Calculated properties

According to AM05, NaCl-type NaBr(110) (t_film = 6.3 Å) has a VBM depth below vacuum of 5.49 eV.
According to GGA-PBE, the (010) surface of WNb [Cmmm] (18.2 Å film) has a workfunction of 4.61 eV.